Calculated properties

Calculations on the H_i–Ti_Si pair in 4H-silicon carbide (4H host, nearly Cs-symmetric S = 1/2 center at the silicon k site, net charge 0) with r2SCAN on HSE06 geometries (remark: this charge is never the stable one) yield a spin population summed over all C atoms of 0.12 electrons, a spin population summed over all H atoms of 0.06 electrons, a spin population summed over all Si atoms of 0.12 electrons and a spin population summed over all Ti atoms of 0.70 electrons.